- Ca4AsSbO (I4mm), +0.8% biaxial strain in the (100) plane: HSE12s calculated band gap 1.80 eV
- monoclinic Ag3SiF7 (No. 8): N12-SX calculated band gap 2.61 eV
- cubic ScMnNiPt intermetallic (No. 216), at the lattice parameters of ScMnRhPt: HSE06 calculated band gap 0.00 eV
- CdZn3Se3Te (Pmm2): LDA calculated band gap 0.73 eV
- tetragonal ordered Si0.1Ge0.9 (No. 119), under uniaxial strain of -0.8% in the [110] direction: EV93 calculated band gap 0.62 eV
- tetragonal ordered Mg0.5Zn0.5Te (No. 122): HSE06 calculated band gap 2.70 eV
- monoclinic sodium mercury selenide NaHgSe (No. 12): r2SCAN+rVV10 calculated band gap 1.48 eV
- CuGaSSe (I212121): HSE06 calculated band gap 1.74 eV; vs observed: CuGaSSe (I-42d): optical gap = 1.92 eV (temperature not clearly stated, probably 77 K, absorption)
- monoclinic B3AlP3Sb (No. 8): HLE16 calculated band gap 1.00 eV
- Zr2VC (P-6m2), on the lattice of Zr2TiC: HISS calculated band gap 0.00 eV
- Cd3MgO4 (Pmmm), on the lattice of Ca3MgO4: HSE06 calculated band gap 1.19 eV
- trigonal SrH2CdO2Cl2 (No. 156): GW (G0W0@HSE06) calculated band gap 5.78 eV